## niobium disulphide, 2D form, two layers, turned 180°, S over S
PBE+D3(BJ) results
density of states within about 0.2 eV of the Fermi level: 0.847 states/eV per atom
binding energy of the two layers: 0.378 J/m²

## tantalum(IV) sulfide, 2D form, two layers, parallel, S over S
rev-vdW-DF2 results
density of states within about 0.2 eV of the Fermi level: 0.757 states/eV per atom
binding energy of the two layers: 0.275 J/m²